- beta-silicon carbide, vacancy-carbon pair (V$_{\mathrm{Si}}$–C$_{\mathrm{Si}}$), 3C polytype, charge -1, spin 3/2, about Cs symmetry, nucleus: Si with 4 C at 1.83 to 1.94 Å, 3.51 Å from the atom with the most spin, mean of 2 alike: r2SCAN on HSE06 geometries (remark: the isotropic part lacks core polarization) isotropic ²⁹Si hyperfine coupling a 8.15 MHz, axial ²⁹Si hyperfine coupling b (A∥ = a + 2b) -0.20 MHz
- diamond cubic silicon (Fd$\bar{3}$m, no. 227), zinc-sulfur pair (Zn$_{\mathrm{Si}}$–S$_{\mathrm{Si}}$), charge +1, spin 1/2, about Cs symmetry, nucleus: Si with 4 Si at 2.35 to 2.36 Å, 3.81 Å from the atom with the most spin, mean of 2 alike, the higher in isotropic coupling's size of 2 such: PBEsol on HSE06 geometries (remark: probably depends on the cell's size; the isotropic part lacks core polarization) isotropic ²⁹Si hyperfine coupling a -4.43 MHz, axial ²⁹Si hyperfine coupling b (A∥ = a + 2b) -2.43 MHz